Relaxed structures from a DFT study of interstitial Pd in GaAlAs2 (P-4m2)

They can include metastable forms and reference structures, such as a clean host or a free molecule. Learned potentials proposed many of the starting structures, and made any amorphous part.

A periodic cell (Al12As24Ga12Pd, charge +3, atomic moments summing to 0.6 μB), relaxed in r2SCAN with forces of up to 0.18 eV/Å left:
49
Lattice="-4.0142 -8.0284 -5.6691 4.0142 -8.0284 5.6691 -8.0284 4.0142 5.6691" pbc="T T T"
Al -6.005 -5.989 -2.881
As -1.969 -8.014 -1.451
As -1.964 -4.001 -1.466
As -1.966 -12.028 -1.445
As -6.049 -4.003 -1.422
As -6.005 -8.01 -1.292
Ga -3.979 -4.169 -0.158
Ga -3.989 -11.88 -0.149
Ga 0.001 -16.033 0.001
Ga -3.88 -8.033 0.021
Ga -8.042 -4.007 0.003
Ga -8.039 -8.02 0.069
As 0.003 -14.028 1.415
As -0.003 -10.02 1.411
As -8.023 -5.988 1.434
As -4.009 -6.02 1.441
As 0.01 -6.011 1.405
As -4.093 -2.176 1.37
As -8.039 -1.987 1.407
As 0.018 -1.995 1.402
As -4.02 -10.029 1.456
Pd -3.605 -0.019 2.456
Al -6.039 -10.01 2.848
Al -1.986 -10.022 2.817
Al 1.987 -10.008 2.808
Al -10.026 -6.01 2.812
Al -6.029 -6.006 2.834
Al -1.98 -5.998 2.809
Al 1.996 -6.011 2.822
Al -10.035 -2.003 2.797
Al -6.065 -2.025 2.825
Al -1.981 -2.024 2.771
As -2.036 -3.995 4.241
As -5.987 0.021 4.24
As -6.027 -12.005 4.274
As -6.012 -8.005 4.252
As -2.029 -8.009 4.254
As 2.018 -8.016 4.254
As -6.018 -4.01 4.254
Ga 0.006 -7.989 5.578
Ga -8.011 -8.005 5.663
Ga -4.024 -8.003 5.67
Ga -8.013 -4.004 5.661
Ga -4.03 -3.987 5.672
Ga -8.022 0 5.652
As -4.036 -5.996 7.087
As -0.081 -5.843 7.068
As -4.02 -2.015 7.119
Al -2.063 -5.958 8.51

A periodic cell (Al12As24Ga12Pd, charge +2, atomic moments summing to 1.4 μB), relaxed in r2SCAN:
49
Lattice="-4.0142 -8.0284 -5.6691 4.0142 -8.0284 5.6691 -8.0284 4.0142 5.6691" pbc="T T T"
Al -2.039 -5.979 -2.854
Al -6.008 -5.982 -2.839
Pd -4.012 -10.032 -1.461
As -2.02 -12.028 -1.412
As -6.031 -7.997 -1.414
As -2.002 -8.008 -1.434
As -6.044 -3.983 -1.432
As -2.016 -3.986 -1.409
Ga -0.007 -15.997 0.008
Ga 0.011 -8.034 0.02
Ga -8.045 -3.961 -0.019
Ga -4.034 -3.971 -0.027
Ga -0.009 -4.037 0.004
Ga -4.013 -7.891 0.079
As -0.022 -14.003 1.414
As -4.028 -9.983 1.449
As 0.015 -10.014 1.442
As -7.971 -5.992 1.362
As -0.016 -6.019 1.418
As -8.064 -1.981 1.422
As -4.106 -1.97 1.389
As -0.03 -1.989 1.416
As -4.014 -5.918 1.46
Al -9.938 -6.012 2.746
Al -1.985 -10.006 2.833
Al -1.991 -5.994 2.833
Al 1.969 -6.02 2.832
Al -6.079 -1.975 2.841
Al -2.127 -1.976 2.758
Al -6.061 -10.012 2.851
Al -6.026 -5.993 2.853
As -6.029 -7.997 4.245
As -2.045 -7.992 4.244
As -6.037 -3.981 4.238
As -6.043 -12.012 4.253
As 1.992 -8.005 4.269
As -2.038 -3.975 4.265
As -6.04 0.026 4.255
Ga -0.027 -8 5.643
Ga -8.019 -7.98 5.676
Ga -4.036 -8 5.679
Ga -4.061 -3.975 5.711
Ga -4.042 -0.011 5.672
Ga -0.012 -4.098 5.769
As -4.017 -5.995 7.095
As -4.046 -1.976 7.118
As -0.022 -6.061 7.154
Al -6.005 -5.993 8.515
Al -2.044 -5.993 8.535

A periodic cell (Al12As24Ga12Pd, charge +2, atomic moments summing to 1.3 μB), relaxed in r2SCAN with forces of up to 0.17 eV/Å left:
49
Lattice="-4.0142 -8.0284 -5.6691 4.0142 -8.0284 5.6691 -8.0284 4.0142 5.6691" pbc="T T T"
Al -6.044 -6.007 -2.847
As -2.057 -12.041 -1.464
As -2.044 -3.98 -1.456
As -6.038 -8.011 -1.441
As -2.041 -8.008 -1.445
As -6.017 -4.002 -1.443
Ga -8.03 -8.005 -0.013
Ga -4.042 -8 -0.024
Ga -11.914 -4.005 0.032
Ga -8.02 -3.997 -0.032
Ga -4.03 -3.995 -0.009
As -0.076 -10.17 1.313
As -0.09 -5.856 1.333
As -0.007 -14.039 1.424
As -4.036 -10.013 1.377
As -8.043 -5.998 1.389
As -4.047 -6.006 1.401
As -8.035 -1.998 1.392
As -4.033 -2.012 1.422
As -0.012 -1.992 1.439
Pd 0.297 -8.02 2.528
Al -6.034 -10.032 2.778
Al -2.05 -10.046 2.793
Al -10.027 -6.008 2.807
Al -6.053 -5.996 2.798
Al -2.056 -5.973 2.811
Al -10.026 -1.978 2.807
Al -6.043 -1.991 2.81
Al -2.038 -1.987 2.827
As -6 -12.025 4.2
As -6.007 -8.02 4.182
As -2.01 -8.013 4.223
As -6.029 -3.999 4.225
As -2.021 -3.988 4.239
As -5.996 0.023 4.204
As 2.042 -8.017 4.357
Ga -8.029 -8.178 5.505
Ga -8.02 0.18 5.518
Ga -8.043 -3.994 5.578
Ga -4.028 -3.993 5.641
Ga -4.049 -8.022 5.652
Ga -0.017 -8.019 5.708
Ga -0.025 -4.008 5.653
As -4.019 -6.001 7.054
As -0.009 -5.993 7.079
As -4.033 -1.995 7.061
Al -6.029 -6.003 8.436
Al -6.031 -2.009 8.449
Al -2.013 -6.003 8.464

A periodic cell (Al12As24Ga12Pd, charge +1, atomic moments summing to 0.6 μB), relaxed in r2SCAN:
49
Lattice="-4.0142 -8.0284 -5.6691 4.0142 -8.0284 5.6691 -8.0284 4.0142 5.6691" pbc="T T T"
Al -5.99 -5.998 -2.947
Al -2.091 -10.016 -2.824
As -1.999 -12.038 -1.453
As -5.915 -8.126 -1.505
As -1.969 -3.997 -1.468
As -5.927 -3.884 -1.501
As -1.963 -8.004 -1.443
Pd -6.839 -6.012 -0.559
Ga -8.058 -3.878 -0.062
Ga -3.959 -8.03 -0.029
Ga -3.955 -3.98 -0.047
As 0.037 -14.035 1.367
As -4.008 -10.037 1.371
As 0.042 -10.019 1.369
As -4.006 -6.001 1.373
As 0.017 -6.007 1.378
As -8.008 -1.972 1.425
As -4.02 -1.976 1.361
As 0.004 -2.006 1.351
As -8.053 -6.007 1.572
Al -1.991 -9.954 2.711
Al -2.016 -2.053 2.709
Al -5.987 -10.003 2.808
Al -1.993 -6.004 2.781
Al -10.027 -1.994 2.811
Al -5.99 -2.008 2.802
Al -5.971 -6.004 2.851
As -6.031 -12.013 4.198
As -5.983 -8.023 4.236
As -1.997 -8.009 4.199
As 2.019 -8.014 4.196
As -5.97 -3.987 4.231
As -1.993 -3.999 4.199
As -6.011 -0.003 4.196
Ga -8.009 -8.005 5.622
Ga -3.978 -8.006 5.642
Ga 0.016 -8.009 5.601
Ga -7.977 -3.999 5.63
Ga -3.972 -4.017 5.644
Ga 0.009 -4.008 5.615
Ga -4.029 -0.115 5.611
Ga -8 -0.006 5.617
As 0.018 -6.013 7.027
As -3.971 -6.012 7.074
As -3.991 -2.025 7.093
Al -5.99 -6.006 8.464
Al -1.956 -6.007 8.476
Al -6.021 -1.99 8.468
Ga -4.017 -4.001 11.288

A periodic cell (Al12As24Ga12Pd, charge +1, atomic moments summing to 0.6 μB), relaxed in r2SCAN with forces of up to 0.18 eV/Å left:
49
Lattice="-4.0142 -8.0284 -5.6691 4.0142 -8.0284 5.6691 -8.0284 4.0142 5.6691" pbc="T T T"
Al -6.037 -6.03 -2.837
As -2.015 -12.062 -1.439
As -6.025 -8.039 -1.438
As -2.026 -8.026 -1.436
As -6.03 -4.036 -1.416
As -1.992 -4.027 -1.402
Ga -0.025 -12.15 -0.034
Ga -4.026 -8.027 -0.016
Ga -0.037 -7.934 -0.027
Ga -12.018 -4.022 0.009
Ga -8.03 -4.033 -0.008
Ga -4.012 -4.015 -0.01
As -4.033 -10.056 1.376
As -8.033 -6.043 1.395
As -4.007 -6.028 1.41
As -8.046 -2.031 1.409
As -3.993 -2.008 1.399
As 0.021 -2.014 1.43
As 0.004 -14.069 1.452
As 0.004 -6.01 1.451
As -0.06 -10.041 1.608
Al -6.045 -10.116 2.74
Al -6.025 -1.94 2.74
Al -10.012 -6.028 2.836
Al -6.02 -6.032 2.771
Al -2.016 -6.03 2.834
Al -10.025 -1.997 2.844
Al -1.995 -2.014 2.823
Al -2.125 -10.046 2.883
Al 2.028 -10.037 2.882
As -6.02 -12.053 4.24
As -5.938 -8.154 4.192
As -1.99 -4.021 4.23
As -5.95 -3.903 4.186
As -6.029 -0.003 4.233
As -1.989 -8.026 4.252
As 2.04 -8.019 4.265
Pd -6.732 -6.025 5.24
Ga -3.982 -4.005 5.645
Ga 0.005 -4.048 5.645
Ga -4.015 -0.012 5.635
Ga -3.978 -8.059 5.668
Ga 0.026 -8.033 5.657
Ga -8.014 -0.001 5.673
As -4.029 -6.024 7.074
As -0.003 -6.032 7.082
As -4.037 -2.009 7.064
Al -2.012 -6.026 8.484
Al -6.009 -2.027 8.503

A periodic cell (Al12As24Ga12Pd), relaxed in r2SCAN:
49
Lattice="-4.0142 -8.0284 -5.6691 4.0142 -8.0284 5.6691 -8.0284 4.0142 5.6691" pbc="T T T"
Al -2.036 -6.08 -2.852
Al -2.054 -9.962 -2.815
Al -5.998 -6.072 -2.837
Pd -3.999 -8.027 -2.662
As -2.043 -4.052 -1.461
As -6.015 -4.036 -1.452
As -2.024 -12.007 -1.445
As -6.189 -8.032 -1.336
As -1.844 -8.009 -1.31
Ga -4.018 -8.025 -0.016
Ga -8.014 -4.019 -0.024
Ga -4.027 -4.002 -0.01
As -0.009 -14.006 1.315
As -0.006 -2.054 1.322
As -4.008 -10.035 1.398
As -4.018 -6.013 1.398
As -8.041 -2.021 1.41
As -4.002 -2.009 1.42
As 0.021 -10.055 1.46
As -8.062 -5.985 1.453
As 0.013 -6.004 1.468
Al -6.002 -10.033 2.821
Al -2.017 -10.042 2.833
Al -6.017 -6.019 2.815
Al -2.027 -6.02 2.837
Al -6.021 -2.014 2.812
Al -1.984 -1.962 2.833
Al 2.016 -6.013 2.869
As -6.002 -12.044 4.217
As -6.004 -8.022 4.222
As -2.013 -8.034 4.235
As 1.981 -8.042 4.226
As -5.98 -4.014 4.23
As -1.978 -3.995 4.219
As -6.048 -0.005 4.219
Ga -8.028 -7.95 5.6
Ga -3.974 -4.016 5.647
Ga -8.065 -0.084 5.601
Ga -4.011 -8.039 5.668
Ga -0.011 -8.042 5.665
Ga 0.006 -4.026 5.67
Ga -7.869 -4.013 5.785
Ga -4.162 0.007 5.784
As -3.996 -6.023 7.074
As 0.02 -6.037 7.079
As -4.022 -2.037 7.115
Al -5.987 -6.042 8.507
Al -1.988 -6.019 8.483
Ga -4.017 -4.016 11.278

A periodic cell (Al12As24Ga12Pd), relaxed in r2SCAN:
49
Lattice="-4.0142 -8.0284 -5.6691 4.0142 -8.0284 5.6691 -8.0284 4.0142 5.6691" pbc="T T T"
Al -6.005 -6.044 -2.863
As -6.001 -8.051 -1.47
As -1.997 -12.09 -1.44
As -2.002 -8.067 -1.436
As -6.02 -4.047 -1.447
As -1.991 -4.038 -1.439
Ga -4.009 -8.065 -0.015
Ga -0.002 -8.073 0
Ga -0.001 -4.053 0.003
Ga -8.018 -4.043 -0.012
Ga -4.007 -4.047 -0.03
Ga -0.029 -0.029 0.028
As 0.016 -14.062 1.417
As -4.008 -10.078 1.393
As 0.022 -10.08 1.409
As -4.01 -6.054 1.396
As 0.015 -6.062 1.41
As -8.037 -6.044 1.394
As -8.036 -2.054 1.408
As -4.035 -2.067 1.432
As 0.011 -2.053 1.422
Al -6.045 -10.073 2.771
Al -1.991 -10.087 2.795
Al -10.03 -6.066 2.832
Al -6.022 -6.051 2.797
Al -2 -6.051 2.806
Al -6.037 -2.056 2.832
Al -10.033 -2.037 2.835
Al -2.002 -2.045 2.816
As -6.04 -12.074 4.231
As -6.063 -8.073 4.181
As -2.033 -8.079 4.193
As -6.043 -4.062 4.225
As -2.001 -4.05 4.215
As -6.055 -0.024 4.201
As 1.883 -8.063 4.404
Ga -4.061 -8.176 5.547
Ga -4.025 0.071 5.544
Ga -4.019 -4.054 5.622
Ga 0.005 -4.05 5.635
Ga -8.029 -8.056 5.657
Ga -0.155 -8.063 5.755
As -3.984 -6.187 6.963
As -3.985 -1.916 6.961
As -0.009 -6.03 7.098
Pd -4.407 -4.041 8.288
Al -2.044 -6.051 8.461
Al -5.995 -6.033 8.5
Al -6.005 -2.065 8.503

A periodic cell (Al12As24Ga12Pd, charge +2, atomic moments summing to 1.3 μB), relaxed in r2SCAN with forces of up to 0.12 eV/Å left:
49
Lattice="-4.0142 -8.0284 -5.6691 4.0142 -8.0284 5.6691 -8.0284 4.0142 5.6691" pbc="T T T"
Al -2.045 -10.012 -2.855
Al -2.032 -6.043 -2.855
Pd -4.03 -8.023 -2.814
Al -6.011 -6.024 -2.83
As -2.03 -12.028 -1.447
As -6.01 -4.024 -1.412
As -2.056 -4.03 -1.44
As -6.106 -8.029 -1.314
As -1.929 -8.023 -1.322
Ga -4.024 -8.034 0.044
Ga -8.019 -4.003 -0.009
Ga -4.024 -4.001 0.016
As -0.004 -13.974 1.332
As 0.004 -2.072 1.319
As -4.003 -10.058 1.43
As -8.032 -5.991 1.444
As -4.006 -6.008 1.428
As -8.037 -2.018 1.435
As -3.999 -1.99 1.434
As 0.006 -10.051 1.461
As -0.001 -6.027 1.456
Al -6.014 -10.033 2.826
Al -2.014 -10.036 2.849
Al -6.01 -6.03 2.828
Al -2.018 -6.03 2.849
Al -6.016 -2.016 2.818
Al -1.991 -1.998 2.827
As -5.999 -12.039 4.239
As -5.992 -8.037 4.241
As 1.985 -8.037 4.23
As -5.981 -4.018 4.231
As -1.974 -4.003 4.237
As -6.045 0.01 4.217
As -2.011 -8.036 4.258
Ga -8.034 -7.903 5.561
Ga -3.979 -4.03 5.645
Ga -8.068 -0.131 5.572
Ga -4.004 -8.035 5.682
Ga -0.006 -8.032 5.664
Ga -7.894 -4.026 5.73
Ga 0.006 -4.024 5.676
Ga -4.164 0.001 5.754
As -3.996 -6.023 7.081
As 0.025 -6.038 7.091
As -4.005 -2.038 7.091
Al -5.989 -6.03 8.493
Al -1.995 -6.002 8.482
Al -6.007 -2.009 8.503
Ga -4.022 -4.003 11.262

A periodic cell (Al12As24Ga12Pd, charge +1, atomic moments summing to 0.6 μB), relaxed in r2SCAN with forces of up to 0.10 eV/Å left:
49
Lattice="-4.0142 -8.0284 -5.6691 4.0142 -8.0284 5.6691 -8.0284 4.0142 5.6691" pbc="T T T"
Pd -4.526 -8.052 -3.214
Al -6.001 -6.008 -2.85
As -2.037 -4.03 -1.464
As -2.033 -12.068 -1.447
As -2.034 -8.043 -1.426
As -6.005 -4.043 -1.393
As -6.055 -8.05 -1.263
Ga -3.998 -12.061 0.021
Ga -8.01 -4.034 0.011
Ga -3.996 -4.033 0.005
Ga -3.998 -8.049 0.072
As 0.048 -13.898 1.361
As 0.001 -10.058 1.411
As -8.012 -6.027 1.445
As -3.97 -6.015 1.445
As 0.006 -6.048 1.42
As 0.057 -2.204 1.359
As -8.009 -2.027 1.423
As -3.986 -2.034 1.419
As -3.988 -10.078 1.46
Al -6.006 -10.061 2.837
Al -10.037 -6.049 2.822
Al -5.983 -6.025 2.821
Al -5.991 -2.058 2.805
Al -1.98 -2.065 2.816
Al -10.03 -2.019 2.803
Al -1.982 -10.069 2.853
Al -1.979 -6.027 2.856
As 2 -8.059 4.228
As -5.966 -8.037 4.21
As -6.014 -4.035 4.249
As -6.012 -0.035 4.185
As -6.002 -12.065 4.262
As -1.976 -8.05 4.251
As -1.986 -4.026 4.278
Ga -8.014 -7.94 5.52
Ga -8.041 -0.139 5.525
Ga -8.027 -4.034 5.65
Ga -3.983 -8.052 5.665
Ga 0.021 -8.052 5.68
Ga -4.006 -4.041 5.663
Ga -4.121 -0.018 5.724
As -3.997 -6.046 7.081
As 0.017 -6.043 7.098
As -4.003 -2.046 7.102
Al -6.007 -6.04 8.466
Al -1.996 -6.025 8.488
Al -6.012 -2.034 8.49
Ga -4.016 -4.037 11.28

A periodic cell (Al24As48Ga24Pd), relaxed in r2SCAN:
97
Lattice="8.0284 0 -11.3381 4.0142 12.0426 -5.6691 8.0284 4.0142 11.3381" pbc="T T T"
Al 10.053 10.069 -14.176
Pd 12.058 12.04 -14.127
As 10.045 8.05 -12.771
As 9.914 12.045 -12.672
As 14.173 12.045 -12.658
Ga 8.041 8.049 -11.351
Ga 12.038 8.027 -11.336
Ga 12.04 12.046 -11.329
As 8.025 2.106 -9.997
As 8.032 6.05 -9.92
As 12.04 6.02 -9.913
As 8.017 10.021 -9.889
As 12.039 10.032 -9.916
As 16.065 14.073 -9.888
Al 6.039 1.977 -8.506
Al 10.006 1.978 -8.494
Al 10.035 6.017 -8.5
Al 10.039 10.035 -8.497
Al 14.041 10.04 -8.498
As 6.026 3.997 -7.102
As 10.015 4.005 -7.096
As 6.034 8.01 -7.107
As 10.026 8.027 -7.086
As 14.042 8.031 -7.088
As 6.021 12.046 -7.087
As 10.031 12.045 -7.091
As 14.046 12.047 -7.086
Ga 4.023 3.996 -5.679
Ga 8.018 4.015 -5.668
Ga 12.022 4.015 -5.678
Ga 8.024 8.036 -5.656
Ga 12.032 8.026 -5.668
Ga 8.027 12.046 -5.667
Ga 16.051 12.049 -5.66
Ga 12.034 12.052 -5.671
As 4.01 9.941 -4.331
As 12.023 10.042 -4.256
As 3.998 2.024 -4.218
As 8.021 2.014 -4.243
As 4.016 5.994 -4.248
As 8.023 6.022 -4.246
As 12.029 6.019 -4.249
As 8.011 10.047 -4.241
As 16.05 10.038 -4.247
As 12.036 14.054 -4.243
As 16.061 14.059 -4.245
Al 14.031 10.05 -2.852
Al 6.019 2.011 -2.826
Al 10.025 2.009 -2.83
Al 6.02 6.029 -2.83
Al 10.026 6.023 -2.831
Al 14.037 6.023 -2.84
Al 10.021 10.034 -2.833
Al 5.994 10.07 -2.828
Al 18.063 10.058 -2.845
Al 14.05 14.053 -2.838
As 2.015 4.037 -1.436
As 6.01 4.021 -1.418
As 10.024 4.017 -1.419
As 14.038 4.027 -1.415
As 6.003 8.043 -1.429
As 10.029 8.028 -1.417
As 14.023 8.043 -1.446
As 10.067 12.045 -1.42
As 14.061 12.047 -1.425
Ga 16.047 8.13 -0.073
Ga 4.006 4.007 0.012
Ga 8.016 4.017 0.002
Ga 12.029 4.019 0.002
Ga 16.051 4.017 -0.01
Ga 8.011 8.021 -0.013
Ga 12.036 8.024 0.004
Ga 12.067 12.046 0.006
Ga 8.147 12.042 0.095
As 3.994 2 1.431
As 8.024 6.023 1.422
As 12.046 6.018 1.427
As 8.033 10.005 1.443
As 12.042 10.034 1.422
As 12.04 14.053 1.428
Al 6.009 2.011 2.834
Al 6.017 6.025 2.836
Al 10.035 6.023 2.833
Al 10.039 10.016 2.841
Al 14.054 10.016 2.823
Al 14.036 14.048 2.85
Al 10.043 14.063 2.853
As 6.003 4.017 4.248
As 10.002 4.016 4.249
As 10.017 12.033 4.233
As 10.035 8.02 4.259
Ga 12.043 11.942 5.602
Ga 8.001 4.017 5.674
Ga 8.02 8.03 5.671
Ga 11.931 4.015 5.756
As 8.018 6.024 7.095
Al 10.016 6.03 8.518

A periodic cell (Al24As48Ga24Pd, charge +1, atomic moments summing to 0.7 μB), relaxed in r2SCAN:
97
Lattice="8.0284 0 -11.3381 4.0142 12.0426 -5.6691 8.0284 4.0142 11.3381" pbc="T T T"
Ga 12.038 12.04 -16.999
Al 10.036 10.011 -14.16
As 10.027 12.034 -12.772
As 14.048 12.04 -12.763
As 10.031 8.02 -12.745
Ga 12.053 8.02 -11.351
Ga 12.037 12.035 -11.352
Ga 8.053 4.005 -11.312
Ga 8.05 8.022 -11.293
Ga 8.049 12.049 -11.317
As 8.037 1.997 -9.903
As 8.046 6.011 -9.893
As 12.046 6.02 -9.926
As 8.032 10.042 -9.903
As 12.036 10.025 -9.939
As 16.071 14.065 -9.938
Al 14.055 10.012 -8.562
Al 6.022 2.003 -8.506
Al 10.047 2.004 -8.5
Al 6.029 6.019 -8.499
Al 10.057 6.022 -8.492
Al 6.025 10.038 -8.494
Al 10.044 10.022 -8.514
As 14.055 12.043 -7.204
As 6.017 4.012 -7.098
As 10.041 4.013 -7.093
As 6.037 8.029 -7.09
As 10.052 8.036 -7.081
As 14.06 8.027 -7.123
As 6.011 12.044 -7.088
As 9.982 12.052 -7.132
Ga 16.122 12.032 -5.79
Ga 11.987 12.062 -5.791
Ga 8.026 4.017 -5.687
Ga 12.053 4.025 -5.688
Ga 4.049 8.025 -5.651
Ga 8.042 8.031 -5.668
Ga 12.078 8.024 -5.689
Ga 8.007 12.046 -5.661
As 8.019 2.01 -4.276
As 8.027 6.02 -4.259
As 12.055 6.029 -4.255
As 12.07 10.048 -4.253
As 12.051 14.065 -4.253
As 4.011 2.017 -4.245
As 4.014 6.014 -4.247
As 4.01 10.034 -4.242
As 8.04 10.037 -4.249
As 16.058 10.027 -4.249
Pd 14.054 12.047 -4.238
As 16.04 14.039 -4.247
Al 6.024 2.032 -2.856
Al 10.037 2.032 -2.893
Al 10.037 6.037 -2.86
Al 2.006 2.007 -2.832
Al 2.017 6.03 -2.822
Al 6.027 6.021 -2.84
Al 14.046 6.005 -2.827
Al 6.027 10.037 -2.837
Al 10.043 10.063 -2.83
Al 10.035 14.036 -2.828
Al 14.065 9.979 -2.736
Al 14.041 14.103 -2.732
As 10.038 4.022 -1.458
As 2.006 4.014 -1.424
As 6.027 4.016 -1.421
As 14.042 4.003 -1.405
As 6.029 8.027 -1.434
As 10.051 8.038 -1.444
As 14.059 7.979 -1.375
As 10.042 12.047 -1.406
As 14.052 12.039 -1.338
Ga 4.018 4.015 -0.005
Ga 8.05 4.034 -0.028
Ga 12.016 4.018 -0.016
Ga 8.039 8.026 -0.026
Ga 12.031 8.014 0.009
Ga 8.022 12.049 -0.007
Ga 12.024 12.038 0.042
As 4.022 2.01 1.418
As 8.037 6.024 1.409
As 12.036 6.006 1.43
As 8.045 10.03 1.394
As 12.046 10.017 1.431
As 12.045 14.058 1.435
Al 6.027 6.013 2.813
Al 10.03 6.033 2.836
Al 10.035 10.016 2.821
Al 10.034 14.066 2.826
As 6.036 4.013 4.232
As 10.102 12.039 4.212
As 10.039 4.061 4.293
As 10.03 8.034 4.256
Ga 8.014 4.019 5.685
Ga 8.011 8.011 5.656
Ga 12.043 8.029 5.664
As 8.022 6.024 7.103

A periodic cell (Al24As48Ga24Pd), relaxed in r2SCAN:
97
Lattice="8.0284 0 -11.3381 4.0142 12.0426 -5.6691 8.0284 4.0142 11.3381" pbc="T T T"
Al 10.041 6.024 -14.162
Al 10.023 10.071 -14.156
As 10.024 8.041 -12.765
As 14.089 12.035 -12.747
As 10.224 12.064 -12.644
Ga 8.029 4.016 -11.329
Ga 8.032 8.023 -11.335
Ga 12.03 8.019 -11.349
Ga 8.038 12.043 -11.323
Ga 12.193 12.03 -11.21
As 8.018 2.006 -9.918
As 8.028 6.023 -9.906
As 12.041 6.022 -9.911
As 8.03 10.03 -9.918
As 12.057 9.995 -9.883
As 16.06 14.043 -9.903
Al 6.032 1.969 -8.472
Al 10.022 1.999 -8.497
Al 6.024 6.018 -8.493
Al 10.033 6.014 -8.497
Al 6.033 10.033 -8.497
Al 10.03 10.033 -8.497
Al 14.062 9.998 -8.486
Al 14.065 14.056 -8.477
As 5.997 4.008 -7.092
As 10.012 4.005 -7.083
As 6.018 8.029 -7.083
As 10.031 8.025 -7.085
As 14.059 8.005 -7.065
As 6.026 12.036 -7.083
As 10.038 12.036 -7.079
As 14.039 12.022 -7.1
Ga 4.008 4.021 -5.66
Ga 8.003 4.001 -5.675
Ga 12.012 4.005 -5.662
Ga 4.017 8.034 -5.652
Ga 8.023 8.028 -5.666
Ga 12.037 8.022 -5.662
Ga 16.056 11.932 -5.714
Ga 4.02 12.041 -5.666
Ga 8.029 12.04 -5.66
Ga 12.043 12.046 -5.657
As 8.015 6.016 -4.257
As 16.049 13.967 -4.349
As 4.01 2.015 -4.247
As 8.046 2.028 -4.205
As 4.014 6.027 -4.239
As 12.037 6.016 -4.24
As 4.003 10.047 -4.242
As 8.021 10.034 -4.238
As 12.041 10.034 -4.243
As 16.06 9.995 -4.231
As 12.049 14.058 -4.244
Al 2.016 2.001 -2.82
Al 6.012 1.993 -2.829
Al 6.017 6.011 -2.83
Al 10.02 6.013 -2.844
Al 14.04 6.031 -2.819
Al 6.009 10.03 -2.831
Al 10.033 10.027 -2.832
Al 14.047 10.042 -2.828
Al 10.043 14.041 -2.829
Al 14.062 14.078 -2.831
As 2.005 4.014 -1.414
As 6.006 4.003 -1.42
As 10.026 4.025 -1.415
As 14.058 4.018 -1.423
As 6.013 8.023 -1.422
As 10.021 8.016 -1.423
As 14.044 8.037 -1.408
As 10.058 12.034 -1.417
As 14.07 12.057 -1.428
Ga 4.006 4.007 0.011
Ga 8.014 4.01 -0.003
Ga 12.043 3.998 -0.024
Ga 8.014 8.024 0
Ga 12.033 8.053 -0.01
Ga 8.063 12.035 0.008
Ga 12.068 12.04 -0.01
As 4.011 2.003 1.438
As 8.019 6.02 1.415
As 12.039 6.033 1.415
As 8.033 10.03 1.43
As 12.052 10.041 1.425
As 12.035 14.016 1.458
Al 6.02 6.013 2.84
Al 10.011 5.993 2.849
Al 10.047 10.02 2.832
Al 10.03 14.035 2.858
Pd 12.097 3.799 3.084
As 10.044 8.017 4.243
As 10.045 12.019 4.25
As 5.99 4.007 4.259
As 9.879 4.032 4.327
Ga 8.044 7.999 5.673
Ga 7.912 3.996 5.775
As 8.024 6.026 7.126

A periodic cell (Al24As48Ga24Pd), relaxed in r2SCAN:
97
Lattice="8.0284 0 -11.3381 4.0142 12.0426 -5.6691 8.0284 4.0142 11.3381" pbc="T T T"
Al 10.034 6.035 -14.169
Al 10.043 10.07 -14.159
Pd 12.061 12.039 -13.976
As 10.051 8.046 -12.76
As 9.873 12.043 -12.663
As 14.216 12.047 -12.646
Ga 8.045 8.046 -11.345
Ga 12.048 8.027 -11.331
Ga 12.041 12.044 -11.326
As 8.023 2.07 -9.969
As 8.032 6.049 -9.909
As 12.039 6.025 -9.905
As 8.018 10.02 -9.875
As 12.042 10.035 -9.911
As 16.067 14.079 -9.875
Al 6.024 1.97 -8.488
Al 10.023 1.969 -8.481
Al 6.027 6.007 -8.5
Al 10.035 6.01 -8.49
Al 6.008 10.026 -8.479
Al 10.044 10.037 -8.49
Al 14.041 10.034 -8.491
Al 14.038 14.047 -8.492
As 6.025 4 -7.089
As 10.018 3.999 -7.086
As 6.03 8.012 -7.085
As 10.029 8.026 -7.084
As 14.042 8.027 -7.078
As 6.033 12.045 -7.086
As 10.035 12.046 -7.081
As 14.043 12.043 -7.082
Ga 4.024 3.997 -5.666
Ga 8.02 4.019 -5.661
Ga 12.022 4.017 -5.67
Ga 8.029 8.037 -5.65
Ga 12.031 8.03 -5.662
Ga 8.034 12.043 -5.657
Ga 12.037 12.047 -5.66
Ga 16.046 12.051 -5.656
As 4.008 9.982 -4.311
As 4.003 2.03 -4.202
As 8.025 2.015 -4.243
As 4.017 5.998 -4.233
As 8.02 6.028 -4.238
As 12.032 6.026 -4.241
As 8.015 10.046 -4.232
As 12.033 10.043 -4.239
As 16.053 10.044 -4.24
As 12.037 14.054 -4.234
As 16.06 14.06 -4.238
Al 6.029 2.009 -2.818
Al 6.022 6.028 -2.818
Al 10.025 6.02 -2.83
Al 14.038 6.022 -2.833
Al 10.024 10.034 -2.827
Al 14.041 10.043 -2.835
Al 6.004 10.077 -2.813
Al 14.051 14.05 -2.829
As 2.01 4.032 -1.414
As 6.014 4.019 -1.406
As 10.023 4.016 -1.415
As 14.033 4.025 -1.412
As 6.015 8.044 -1.419
As 10.027 8.028 -1.417
As 14.027 8.037 -1.426
As 10.07 12.042 -1.407
As 14.064 12.046 -1.415
Ga 4.01 4.01 0.02
Ga 8.021 4.017 0.012
Ga 12.025 4.018 0.008
Ga 8.018 8.022 -0.002
Ga 12.03 8.022 0.008
Ga 16.049 8.107 -0.039
Ga 12.071 12.042 0.014
Ga 8.165 12.042 0.123
As 4.002 2.004 1.435
As 8.024 6.026 1.436
As 12.044 6.021 1.432
As 12.048 10.033 1.431
As 12.04 14.052 1.436
As 8.04 10.007 1.461
Al 6.01 2.006 2.843
Al 6.015 6.021 2.844
Al 10.038 6.021 2.842
Al 10.049 10.013 2.855
Al 10.044 14.059 2.862
As 10.018 12.032 4.249
As 6 4.013 4.256
As 9.998 4.014 4.261
As 10.04 8.017 4.269
Ga 12.04 11.958 5.631
Ga 7.996 4.015 5.681
Ga 8.023 8.034 5.676
Ga 11.913 4.016 5.783
As 8.017 6.028 7.1
Al 10.015 6.032 8.525
Ga 8.026 4.02 11.314
